Computed values

* Hf₄Se₃STe₄, atomically thin sheet: DFT (PBEsol) (remark: doubtful: it includes the strain energy of another functional's geometry) alloy formation energy referenced to the corresponding HfSeTe and HfSTe sheets -0.719 meV per atom
* clinoenstatite-type magnesium metagermanate(001) surface, 10.2 Å thick layer: vdW-DF2 (remark: doubtful: it includes the strain energy of another functional's geometry) γ_surf 1.22 J m⁻²
* HfSSe, neutral selenium vacancy in a sheet, 36-atom cell, chemical potentials of the pure elements: AM05 (remark: doubtful: it includes the strain energy of another functional's geometry) formation energy E_f 3.13 eV
* K₄Li₂AsP (Amm2), neutral potassium vacancy (site 2 of 2), biaxially strained by -3% in the (001) plane (ordered-cell indices), supercell of 32 atoms, chemical potentials of the pure elements: DFT (PBE) formation energy E_f 1.24 eV
* HfTaNbC3 (Imm2), neutral Nb-on-Hf antisite, 30-atom cell: r²SCAN+D3(BJ)+SOC average DOS within approximately ±0.4 eV of the Fermi level 0.287 states/eV per atom
* In₂Ga₂P₃As (R3m), neutral arsenic-on-phosphorus antisite (next to 4 Ga), supercell size: 32 atoms: r2SCAN meta-GGA computed widest gap in the density of states around EF 0.658 eV, computed energy gap between occupied and unoccupied states 0.658 eV
* Cd₆Te₅Se(10-10) surface (P31m), 6.9 Å thick layer: Stillinger-Weber (force field) γ_surf 0.60 J m⁻²
* CaCdI₄ (P2/m), atomically thin sheet, 1L nanosheet: PBE+D3 CBM depth below vacuum 3.85 eV
* anti-K2NiF4-type Ca₄As₂O(100) surface, 9.0 Å thick layer: WC valence band maximum below the vacuum level 2.61 eV
* h-magnesium oxide(0001) surface (P6₃/mmc), 12.7 Å thick layer: HSE06 hybrid DFT computed band gap Eg 4.81 eV [experiment: bulk MgO (phase not stated): band gap 7.8 eV (bulk value, approximate)]
* W2S3Se (R3m), F substituting for S (site 1 of 3), 1 in 12: PBE+D3(BJ) lattice parameter a 3.173 Å, average distance from the dopant site to its 3 nearest neighbors 2.324 Å, ΔV_atom/V_atom -1.222 %
* NaSbSeTe(11-20) surface (R3m), 6.3 Å thick layer: PBE+D3(BJ) (remark: doubtful: it includes the strain energy of another functional's geometry) γ_surf 0.68 J m⁻²
* Ni4InSb (P-6m2), (11-20) surface, 8.4 Å film: vdW-DF-cx (remark: doubtful: it includes the strain energy of another functional's geometry) γ_surf 1.40 J m⁻²
* Ga₆Te₅Se, atomically thin sheet: DFT (PBE) mean NN distance 2.570 Å, out-of-plane distance between the outermost atoms 5.089 Å, lattice parameter a 7.063 Å, mean separation ⟨d⟩ between selenium and its 3 closest neighbors 2.524 Å, mean separation ⟨d⟩ between tellurium and its 3 closest neighbors 2.700 Å
* W₂Nb₂C₃ (I4/mmm): r2SCAN meta-GGA average DOS within approximately ±0.4 eV of the Fermi level 0.462 states/eV per atom
* NbTaC(11-20) surface (P3m1), 7.8 Å thick layer: r2SCAN meta-GGA average DOS within approximately ±0.2 eV of the Fermi level 0.569 states/eV per atom